Calculated properties

Calculations on Pt₂ZrSe₄ [P2₁/m] with a learned potential, on a structure that the potential relaxed and DFT didn't yield a mean atomic volume of the structure optimised with a machine-learned potential and not with DFT of 21.19 Å³/atom, a MLIP formation energy (MLIP-relaxed structure, no DFT relaxation) of -0.811 eV atom⁻¹ and a MLP-predicted formation energy with respect to competing phases for a structure relaxed by the MLP only, without DFT of 55 meV/atom. With a learned potential, on a structure that the potential relaxed and DFT didn't, we obtain for HfOH [P4/mmm] a mean atomic volume of the structure optimised with a machine-learned potential and not with DFT of 9.77 Å³/atom, a MLIP formation energy (MLIP-relaxed structure, no DFT relaxation) of -2.131 eV atom⁻¹ and a MLP-predicted formation energy with respect to competing phases for a structure relaxed by the MLP only, without DFT of 87 meV/atom. Calculations on Na4CuO3 [Cm] with a learned potential, on a structure that the potential relaxed and DFT didn't yield a mean atomic volume of the structure optimised with a machine-learned potential and not with DFT of 13.24 Å³/atom, a MLIP formation energy (MLIP-relaxed structure, no DFT relaxation) of -1.252 eV atom⁻¹ and a MLP-predicted formation energy with respect to competing phases for a structure relaxed by the MLP only, without DFT of 73 meV/atom. Calculations on BiAlTe₃ [Pmm2] with a learned potential, on a structure that the potential relaxed and DFT didn't yield a mean atomic volume of the structure optimised with a machine-learned potential and not with DFT of 33.64 Å³/atom, a MLIP formation energy (MLIP-relaxed structure, no DFT relaxation) of -0.315 eV atom⁻¹ and a MLP-predicted formation energy with respect to competing phases for a structure relaxed by the MLP only, without DFT of 66 meV/atom. Calculations on LiIn₄PbSb₃ [P4̄3m] with a learned potential, on a structure that the potential relaxed and DFT didn't yield a mean atomic volume of the structure optimised with a machine-learned potential and not with DFT of 31.41 Å³/atom, a MLIP formation energy (MLIP-relaxed structure, no DFT relaxation) of -0.126 eV atom⁻¹ and a MLP-predicted formation energy with respect to competing phases for a structure relaxed by the MLP only, without DFT of 97 meV/atom. Calculations on Sr₃C₄Te [P1̄] with a learned potential, on a structure that the potential relaxed and DFT didn't yield a mean atomic volume of the structure optimised with a machine-learned potential and not with DFT of 23.36 Å³/atom, a MLIP formation energy (MLIP-relaxed structure, no DFT relaxation) of -0.615 eV atom⁻¹ and a MLP-predicted formation energy with respect to competing phases for a structure relaxed by the MLP only, without DFT of 38 meV/atom. With a learned potential, on a structure that the potential relaxed and DFT didn't, we obtain for BaSiP2O8 [C2/m] a mean atomic volume of the structure optimised with a machine-learned potential and not with DFT of 12.25 Å³/atom, a MLIP formation energy (MLIP-relaxed structure, no DFT relaxation) of -2.982 eV atom⁻¹ and a MLP-predicted formation energy with respect to competing phases for a structure relaxed by the MLP only, without DFT of -26 meV/atom. Calculations on V7Co5H10 [P4/mmm] with a learned potential, on a structure that the potential relaxed and DFT didn't yield a mean atomic volume of the structure optimised with a machine-learned potential and not with DFT of 7.91 Å³/atom, a MLIP formation energy (MLIP-relaxed structure, no DFT relaxation) of -0.113 eV atom⁻¹ and a MLP-predicted formation energy with respect to competing phases for a structure relaxed by the MLP only, without DFT of 76 meV/atom. With a learned potential, on a structure that the potential relaxed and DFT didn't, we obtain for InAl₂BS₆ [P3₁] a mean atomic volume of the structure optimised with a machine-learned potential and not with DFT of 19.67 Å³/atom, a MLIP formation energy (MLIP-relaxed structure, no DFT relaxation) of -0.944 eV atom⁻¹ and a MLP-predicted formation energy with respect to competing phases for a structure relaxed by the MLP only, without DFT of 34 meV/atom. With a learned potential, on a structure that the potential relaxed and DFT didn't, we obtain for LiSrRhH₆ [P3m1] a mean atomic volume of the structure optimised with a machine-learned potential and not with DFT of 13.10 Å³/atom, a MLIP formation energy (MLIP-relaxed structure, no DFT relaxation) of -0.427 eV atom⁻¹ and a MLP-predicted formation energy with respect to competing phases for a structure relaxed by the MLP only, without DFT of 80 meV/atom. With a learned potential, on a structure that the potential relaxed and DFT didn't, we obtain for Re₂MnC [P6̄m2] a mean atomic volume of the structure optimised with a machine-learned potential and not with DFT of 11.58 Å³/atom, a MLIP formation energy (MLIP-relaxed structure, no DFT relaxation) of 0.115 eV atom⁻¹ and a MLP-predicted formation energy with respect to competing phases for a structure relaxed by the MLP only, without DFT of 165 meV/atom. With a learned potential, on a structure that the potential relaxed and DFT didn't, we obtain for K₃MoCr₂H₁₂ [P2₁/m] a mean atomic volume of the structure optimised with a machine-learned potential and not with DFT of 11.44 Å³/atom, a MLIP formation energy (MLIP-relaxed structure, no DFT relaxation) of -0.048 eV atom⁻¹ and a MLP-predicted formation energy with respect to competing phases for a structure relaxed by the MLP only, without DFT of 78 meV/atom. With a learned potential, on a structure that the potential relaxed and DFT didn't, we obtain for Hf2Fe2In [P4/mbm] a mean atomic volume of the structure optimised with a machine-learned potential and not with DFT of 17.32 Å³/atom, a MLIP formation energy (MLIP-relaxed structure, no DFT relaxation) of -0.153 eV atom⁻¹ and a MLP-predicted formation energy with respect to competing phases for a structure relaxed by the MLP only, without DFT of 119 meV/atom. With a learned potential, on a structure that the potential relaxed and DFT didn't, we obtain for ScFe₄Be₈ [I4/mmm] a mean atomic volume of the structure optimised with a machine-learned potential and not with DFT of 9.81 Å³/atom, a MLIP formation energy (MLIP-relaxed structure, no DFT relaxation) of -0.168 eV atom⁻¹ and a MLP-predicted formation energy with respect to competing phases for a structure relaxed by the MLP only, without DFT of 50 meV/atom. With a learned potential, on a structure that the potential relaxed and DFT didn't, we obtain for CaMgC [Pnma] a mean atomic volume of the structure optimised with a machine-learned potential and not with DFT of 15.44 Å³/atom, a MLIP formation energy (MLIP-relaxed structure, no DFT relaxation) of 0.200 eV atom⁻¹ and a MLP-predicted formation energy with respect to competing phases for a structure relaxed by the MLP only, without DFT of 372 meV/atom. With a learned potential, on a structure that the potential relaxed and DFT didn't, we obtain for CaIn₅Sb₃ [P4̄3m] a mean atomic volume of the structure optimised with a machine-learned potential and not with DFT of 32.92 Å³/atom, a MLIP formation energy (MLIP-relaxed structure, no DFT relaxation) of -0.180 eV atom⁻¹ and a MLP-predicted formation energy with respect to competing phases for a structure relaxed by the MLP only, without DFT of 150 meV/atom.